DFT results

crystal, space group, case, theory, remark, result
intermetallic BaPt₅, "P6/mmm, #191", under biaxial strain of -0.75% in the (0001) plane, SevenNet-0 (machine-learned potential), -, total energy per atom referenced to zero strain 1.232 meV/atom; average in-plane stress (tensile positive) -1.345 GPa
InGa₃TeSe₃, "P3m1, #156", under biaxial strain of +1.5% in the (0001) plane, PBE+D3(BJ), -, total energy per atom referenced to zero strain 3.236 meV/atom; average in-plane stress (tensile positive) 1.300 GPa
intermetallic Ag₂CuAl₉, "P4/mmm, #123", "+2.4% equibiaxial strain in (001), other strain components zero", EAM (force field), -, total energy per atom referenced to zero strain 11.72 meV/atom; average in-plane stress (tensile positive) 4.375 GPa
TaWCo6, P-6m2, -1% uniaxial strain along [0001], PET-OMat-S (machine-learned potential), -, total energy per atom referenced to zero strain 1.418 meV/atom; axial stress under uniaxial loading (tensile positive) -3.969 GPa
galena (lead sulfide), -, uniaxial strain ε = +1.2% along [111], GGA-PBE, -, total energy per atom referenced to zero strain 0.624 meV/atom; axial stress under uniaxial loading (tensile positive) 0.654 GPa
GaSe, P-6m2, +1.2% uniaxial strain along [11-20], PET-OMAD-S+D3(BJ) (machine-learned potential), -, total energy per atom referenced to zero strain 0.827 meV/atom; axial stress under uniaxial loading (tensile positive) 0.978 GPa
intermetallic MnFe₆Co, "P4/mmm, #123", under biaxial strain of -1% in the (001) plane, PET-OMat-S (machine-learned potential), -, total energy per atom referenced to zero strain 1.730 meV/atom; average in-plane stress (tensile positive) -2.447 GPa
alpha-titanium monoxide, -, under biaxial strain of -2% in the (001) plane, GGA-PBE, -, total energy per atom referenced to zero strain 11.63 meV/atom; average in-plane stress (tensile positive) -8.861 GPa
CdZnS2, P-4m2, +2% uniaxial strain along [110], PET-OMat-S (machine-learned potential), -, total energy per atom referenced to zero strain 1.285 meV/atom; axial stress under uniaxial loading (tensile positive) 0.887 GPa
K₂CdSiSe₄, "I4̄, #82", uniaxial strain ε = +0.5% along [110], PET-OMAD-S (machine-learned potential), -, total energy per atom referenced to zero strain -0.038 meV/atom; axial stress under uniaxial loading (tensile positive) -0.079 GPa
W2ZrS6, P3m1, -1% biaxial strain in the (0001) plane, PBE+D3(BJ), -, total energy per atom referenced to zero strain 3.135 meV/atom; average in-plane stress (tensile positive) -2.674 GPa
InLiO, P4/mmm, +0.5% biaxial strain in the (001) plane, MACE-MPA-0 (machine-learned potential), -, total energy per atom referenced to zero strain 0.283 meV/atom; average in-plane stress (tensile positive) 0.657 GPa
HZO, "I4₁/a, #88", uniaxial strain ε = +1.2% along [001], PET-OMat-S (machine-learned potential), -, total energy per atom referenced to zero strain 1.273 meV/atom; axial stress under uniaxial loading (tensile positive) 2.925 GPa
lithium indium oxide, "R3̄m, #166", uniaxial strain ε = -0.75% along [0001], PET-OMAD-S (machine-learned potential), -, total energy per atom referenced to zero strain 0.237 meV/atom; axial stress under uniaxial loading (tensile positive) -0.944 GPa
ErPt5, P6/mmm, -0.8% uniaxial strain along [11-20], MACE-MPA-0 (machine-learned potential), -, total energy per atom referenced to zero strain 0.698 meV/atom; axial stress under uniaxial loading (tensile positive) -1.546 GPa
intermetallic ScOs₂, "P6₃/mmc, #194", uniaxial strain ε = +1.5% along [11̄00], GGA-PBE, "doubtful: the k-mesh, or the interpolation on it, may be too coarse", total energy per atom referenced to zero strain 2.223 meV/atom; axial stress under uniaxial loading (tensile positive) 2.489 GPa
cubic cesium lead bromide, "Pm3̄m, #221", uniaxial strain ε = +0.8% along [111], MACE-MPA-0 (machine-learned potential), -, total energy per atom referenced to zero strain 0.103 meV/atom; axial stress under uniaxial loading (tensile positive) 0.095 GPa
intermetallic Pd₄Au₃Ag₂Sn₃, "P3̄m1, #164", under biaxial strain of -1.2% in the (112̄0) plane, PET-OMat-S (machine-learned potential), -, total energy per atom referenced to zero strain 2.101 meV/atom; average in-plane stress (tensile positive) -1.620 GPa
Pb₈Se₇Te, "C2/m, #12", under biaxial strain of +2% in the (100) plane, r²SCAN, -, total energy per atom referenced to zero strain 5.163 meV/atom; average in-plane stress (tensile positive) 1.371 GPa
sodium lithium tantalum oxide NaLiTa₂O₆, "R3, #146", uniaxial strain ε = -1.5% along [11̄00], GGA-PBEsol, -, total energy per atom referenced to zero strain 1.772 meV/atom; axial stress under uniaxial loading (tensile positive) -3.044 GPa
InGaO3, P63/mmc, +1.6% biaxial strain in the (0001) plane, PET-MAD-S 1.6 (machine-learned potential), -, total energy per atom referenced to zero strain 5.518 meV/atom; average in-plane stress (tensile positive) 4.643 GPa
kesterite-type CZTSe, -, under biaxial strain of -2.25% in the (001) plane, RPBE+D3, -, total energy per atom referenced to zero strain 4.715 meV/atom; average in-plane stress (tensile positive) -1.505 GPa
Hf3ZrTiN5, Imm2, +4.5% shear strain between [010] and [100], PET-OMAD-S (machine-learned potential), -, total energy per atom referenced to zero strain 7.296 meV/atom; shearing stress (τ) 4.691 GPa
cubic antiperovskite Ca₃SbN, -, uniaxial strain ε = +1% along [110], GGA-PBE, -, total energy per atom referenced to zero strain 0.838 meV/atom; axial stress under uniaxial loading (tensile positive) 1.146 GPa
hafnium zirconium nitride HfZr₂N₃, "P3̄m1, #164", uniaxial strain ε = +2.25% along [0001], CHGNet 0.3.0 (machine-learned potential), -, total energy per atom referenced to zero strain 2.197 meV/atom; axial stress under uniaxial loading (tensile positive) 2.495 GPa
sigma-Ta₂Al, -, uniaxial strain ε = -0.5% along [110], MACE-MPA-0 (machine-learned potential), -, total energy per atom referenced to zero strain 0.308 meV/atom; axial stress under uniaxial loading (tensile positive) -1.143 GPa
In2S3, R-3m, +2% uniaxial strain along [1-100], PET-OMat-S+D3(BJ) (machine-learned potential), -, total energy per atom referenced to zero strain 2.517 meV/atom; axial stress under uniaxial loading (tensile positive) 1.812 GPa
orthorhombic NiGe, Pnma, "+1.6% biaxial strain in the (001) plane, other dimensions held", PET-OMAD-S (machine-learned potential), -, total energy per atom referenced to zero strain 7.062 meV/atom; average in-plane stress (tensile positive) 5.180 GPa
Si2GeSn, P3m1, -2% biaxial strain in the (0001) plane, GGA-PBE, -, total energy per atom referenced to zero strain 9.999 meV/atom; average in-plane stress (tensile positive) -3.229 GPa
intermetallic HfZr, "P6̄m2, #187", "+2% equibiaxial strain in (0001), other strain components zero", SevenNet-l3i5 (machine-learned potential), -, total energy per atom referenced to zero strain 10.97 meV/atom; average in-plane stress (tensile positive) 3.638 GPa
tungsten molybdenum nitride WMoN₂, "Imm2, #44", uniaxial strain ε = -1% along [100], PET-OMAD-S (machine-learned potential), -, total energy per atom referenced to zero strain 1.176 meV/atom; axial stress under uniaxial loading (tensile positive) -3.829 GPa
cubic SrTiO3, Pm-3m, "+3% biaxial strain in the (001) plane, other dimensions held", rigid-ion Morse (force field), -, total energy per atom referenced to zero strain 23.23 meV/atom; average in-plane stress (tensile positive) 9.465 GPa